[DFT-r2SCAN] CaPd₃Si₂ (space group Imm2): density of states within about 0.4 eV of the Fermi level = 0.343 states/eV per atom
[DFT-HSE06] A15 IrV₃ (space group Pm-3n), Pb_{V}, 1 in 24: density of states within about 0.4 eV of the Fermi level = 0.444 states/eV per atom
[BEEF-vdW] La₃ScSe₈Y₃ (space group R-3m), V_{La}⁰, 30-atom cell: density of states within about 0.4 eV of the Fermi level = 0.512 states/eV per atom
[DFT-HSE06] Al₆Cu₃Ni₂Pt (space group P4mm), V_{Al}⁰ (site 1 of 6), 48-atom cell: density of states within about 0.4 eV of the Fermi level = 0.232 states/eV per atom
[DFT-PBEsol] C₇Ta₅TiW (space group R3m): density of states within about 0.4 eV of the Fermi level = 0.326 states/eV per atom, shear modulus (Hill average) = 224.3 GPa, Young's modulus (Hill average) = 550.8 GPa, elastic constant C11 = 624.6 GPa, elastic constant C12 = 168.4 GPa, elastic constant C13 = 219.5 GPa
[DFT-HSE06] rock salt HfN, Li_{Hf}, 25% Li: density of states within about 0.4 eV of the Fermi level = 0.091 states/eV per atom
[DFT-r2SCAN] FeGe₄Pt₃Y₂ (space group P-4m2), Pd_{Pt} (4-fold site), 1 in 12: density of states within about 0.4 eV of the Fermi level = 0.449 states/eV per atom
[optB88-vdW] GaRu₂V (space group P4₂/mmc): density of states within about 0.4 eV of the Fermi level = 0.498 states/eV per atom
[DFT-r2SCAN] InLa₇ (space group Fm-3m), Ga_{In}, 1 in 4: density of states within about 0.4 eV of the Fermi level = 1.361 states/eV per atom
[mTASK] CoCu₄Zr (space group F-43m), Zr_{Co}⁰, 24-atom cell: density of states within about 0.4 eV of the Fermi level = 0.541 states/eV per atom, spin polarisation near the Fermi level = 22.46 %, largest spin moment on one atom = 2.027 μB
[DFT-PBEsol] D022 Al₃V (space group I4/mmm), Hf_{Al} (site 2 of 2), 1 in 27: density of states within about 0.4 eV of the Fermi level = 0.389 states/eV per atom
[DFT-PBEsol] AlB₂ (space group P6/mmm), O_{B}, 1 in 36: density of states within about 0.4 eV of the Fermi level = 0.120 states/eV per atom
[DFT-r2SCAN] VMn2As (space group Fm-3m), P substituting for As, 1 in 8: density of states within about 0.4 eV of the Fermi level = 0.347 states/eV per atom
[DFT-PBEsol] CrMnNi₆ (space group P4/mmm), V_{Ni}⁰ (next to 4 Cr and 8 Ni), 32-atom cell: density of states within about 0.4 eV of the Fermi level = 1.130 states/eV per atom, spin polarisation near the Fermi level = 43.07 %, net spin moment of the cell = 22.53 μB, largest spin moment on one atom = 3.232 μB
[r2SCAN+SOC] Co₃SiTa₂ (space group P6₃/mmc): density of states within about 0.4 eV of the Fermi level = 0.926 states/eV per atom
[HISS] V2ZnN (space group P63/mmc): density of states within about 0.4 eV of the Fermi level = 0.453 states/eV per atom
[DFT-PBEsol] Al₄CuNi₃Rh₄ (space group Amm2): density of states within about 0.4 eV of the Fermi level = 0.672 states/eV per atom, energy of mixing from RhCuAl and RhNiAl in the Fmmm structure = 9.197 meV/atom
[r2SCAN+SOC] Al₄Co (space group I4/mmm), Ga_{Al} (12-fold site), 1 in 36: density of states within about 0.4 eV of the Fermi level = 0.404 states/eV per atom
[DFT-PBEsol] Ga₃RuZr₂ (space group P6₃/mmc): density of states within about 0.4 eV of the Fermi level = 0.728 states/eV per atom, shear modulus (Hill average) = 82.43 GPa, Young's modulus (Hill average) = 209.7 GPa, elastic constant C11 = 240.8 GPa, elastic constant C12 = 102.0 GPa, elastic constant C13 = 101.6 GPa
[r2SCAN+rVV10] BrCoTe (space group Pmmn): density of states within about 0.4 eV of the Fermi level = 0.463 states/eV per atom, spin polarisation near the Fermi level = -5.17 %, largest spin moment on one atom = 0.308 μB
[r2SCAN+SOC] HfTi5In6 (space group Immm), neutral In vacancy (next to 2 Hf, 4 In and 6 Ti), 36-atom cell: density of states within about 0.4 eV of the Fermi level = 0.803 states/eV per atom
[DFT-r2SCAN] Al₂CuMo (space group Cmmm), Al_{Mo}⁰, 32-atom cell: density of states within about 0.4 eV of the Fermi level = 0.364 states/eV per atom
[r2SCAN+SOC] ScSnZn (space group Pnma): density of states within about 0.4 eV of the Fermi level = 0.498 states/eV per atom
[rVV10] TiSnSe4 (space group P-3m1): density of states within about 0.4 eV of the Fermi level = 0.367 states/eV per atom
[AM05] Al₆SrZn₂ (space group P4/mmm) (remark: doubtful): density of states within about 0.4 eV of the Fermi level = 0.416 states/eV per atom
[r2SCAN+D3(BJ)] ZrNbSe2Te2 (space group C2/m): density of states within about 0.4 eV of the Fermi level = 0.400 states/eV per atom
[DFT-HSE06] La7Ir3 (space group P63mc), neutral Ir interstitial, 40-atom cell: density of states within about 0.4 eV of the Fermi level = 0.832 states/eV per atom
[DFT-PBEsol] Ga₂Pd₂PtRh (space group Pmc2₁): density of states within about 0.4 eV of the Fermi level = 0.485 states/eV per atom, shear modulus (Hill average) = 65.16 GPa, Young's modulus (Hill average) = 176.5 GPa, Poisson's ratio (Hill average) = 0.354, longitudinal speed of sound in a polycrystal = 4.775 km/s, transverse speed of sound in a polycrystal = 2.268 km/s
[HISS] La₂Rh₄Sb₃Zr (space group P-4m2), V_{Sb}⁰ (4-fold site), 30-atom cell: density of states within about 0.4 eV of the Fermi level = 0.488 states/eV per atom
[DFT-r2SCAN] AgIn₃Rh₂Y₃ (space group P31m), Rh_{Y}⁰, 27-atom cell: density of states within about 0.4 eV of the Fermi level = 0.544 states/eV per atom
[DFT-r2SCAN] AlOTi₂ (space group P6₃/mmc), V_{O}⁰, 32-atom cell: density of states within about 0.4 eV of the Fermi level = 0.603 states/eV per atom
[DFT-r2SCAN] Nb₅PSi₂ (space group Fmmm), V_{Nb}⁰ (4-fold site), 32-atom cell: density of states within about 0.4 eV of the Fermi level = 0.432 states/eV per atom